CoNi2Sn4 [C2/m], (110) surface, 7.6 Å film
functional: PBEsol
electronic DOS in a window of about ±0.2 eV centered on the Fermi energy: 0.762 states/eV per atom

monoclinic Au3Sn2Sb2 [C2/m, #12]
functional: PBEsol
lattice constant a: 12.73 Å
unit-cell parameter b: 4.361 Å
cell length c: 7.198 Å
mass per unit volume: 10.67 g/cc
nearest-neighbor distance averaged over all atoms: 2.739 Å
lattice parameter β (conventional cell): 123.4 degrees

rhombohedral Cd2SiGeO6 [R3, #146]
functional: r2SCAN
formation energy: -1.94 eV per atom

monoclinic CdZnSiO4 [Cm, #8]
functional: PBEsol
lattice constant a: 10.41 Å
unit-cell parameter b: 5.661 Å
cell length c: 6.194 Å

rhombohedral Ta2Nb5 (10-11) [R-3m, #166], d_slab = 7.9 Å
functional: mBEEF
electronic DOS in a window of about ±0.2 eV centered on the Fermi energy: 1.246 states/eV per atom

orthorhombic Y2NiP (110) [Amm2, #38], d_slab = 8.3 Å
functional: WC
work function: 3.15 eV

Fe3CoNi, (11-20) film, about 7 Å thick, with Mn for the outermost Fe
functional: WC
work function: 3.56 eV

BaCa2Zn11 [Immm]
functional: vdW-DF-cx
electronic DOS in a window of about ±0.4 eV centered on the Fermi energy: 0.351 states/eV per atom